formula & space group & case & method & remark & result \\
\hline
SrNi$_{2}$As$_{2}$ & - & (101) slab, about 8 Å thick (on the ordered crystal's own axes), with Ge for the outermost As & PBEsol & - & near-Fermi-level density of states (DOS, window half-width ≈ 0.2 eV) 0.441 states/eV per atom \\
La$_{3}$Sc & - & (0001) slab, about 8 Å thick, with Lu for the outermost La & PBEsol & doubtful & near-Fermi-level density of states (DOS, window half-width ≈ 0.2 eV) 2.055 states/eV per atom \\
BaIn2Al2 & Imm2 & (010) surface, 4.7 Å film & PBEsol & - & near-Fermi-level density of states (DOS, window half-width ≈ 0.2 eV) 0.831 states/eV per atom \\
Ni$_{3}$Al$_{4}$ & #12 & - & WC & - & near-Fermi-level density of states (DOS, window half-width ≈ 0.2 eV) 0.507 states/eV per atom \\
fluorite-type cobalt disilicide & #225 & - & rev-vdW-DF2 & - & near-Fermi-level density of states (DOS, window half-width ≈ 0.2 eV) 0.338 states/eV per atom; average band velocity magnitude at E$_{F}$ 7.580 10⁵ m/s \\
B2 HfRu & - & (1 1 0) facet, 6.8 Å film & PBE & - & near-Fermi-level density of states (DOS, window half-width ≈ 0.2 eV) 0.620 states/eV per atom \\
CoNiGeSi & #31 & - & r2SCAN & - & near-Fermi-level density of states (DOS, window half-width ≈ 0.2 eV) 0.311 states/eV per atom \\
HfZrVTe$_{6}$ & #8 & isolated sheet, 1 layer & PBE+D3(BJ) & - & near-Fermi-level density of states (DOS, window half-width ≈ 0.2 eV) 0.551 states/eV per atom; spin polarization near E$_{F}$ 55.50 %; largest on-site spin moment 1.546 μ_B \\